[vdW-DF-cx] yttrium iron boride (YFeB) (P4/nmm): theoretical bandgap = 0.00 eV
[PBEsol+DMFT] Ti5Mn4Co (P4/mmm): theoretical bandgap = 0.00 eV
[HISS] AuMo4GeC2 (P-6m2), -2.4% uniaxial strain along [11-20]: theoretical bandgap = 0.00 eV
[HSE06] titanium tin platinum telluride (TiSnPtTe6) (Cm): theoretical bandgap = 0.29 eV
[DD-r²SCANH] C4H3BrN2 (P2_1/c), at 3 GPa: theoretical bandgap = 5.41 eV
[HSE06] lithium zirconium iridium silicide (LiZrIrSi) (F-43m), on the lattice of LiTiIrSi: theoretical bandgap = 2.06 eV
[HISS] intermetallic NbCo2 (P6_3/mmc), -1.5% uniaxial strain along [0001], other dimensions held: theoretical bandgap = 0.00 eV; vs measured: unstrained NbCo2 (MgCu2 type, Fd-3m): band gap 0 eV (a metal, no gap)
[PBEsol] intermetallic Co2NiIn3 (I4/mmm), I4/mmm order with 56% unlike pairs: theoretical bandgap = 0.00 eV
[HSE06] Ca2Cr2O5 (P4/mmm), on the lattice of Ca2Ti2O5 (remark: doubtful): theoretical bandgap = 0.89 eV
[PBEsol] Ga2MnSbO8 (Cmmm), at 5 GPa: theoretical bandgap = 0.00 eV
[LDA] ordered Cd0.4Hg0.6S0.4Te0.6 (Imm2), at 1.5 GPa: theoretical bandgap = 0.00 eV
[r²SCAN-L] ScPd6Ge2 (P-62m), on the lattice of ScPd6Sn2: theoretical bandgap = 0.00 eV
[HSE06@PBE] Li2CN2 (I4/mmm): theoretical bandgap = 4.83 eV
[B3PW91] RhBiSe (P213): theoretical bandgap = 1.36 eV
[MGGAC] gold indium tin antimonide (Au6In2SnSb) (Pmm2): theoretical bandgap = 0.00 eV
[HSE06] intermetallic Mg4Sn3 (Immm), at 1.5 GPa: theoretical bandgap = 0.00 eV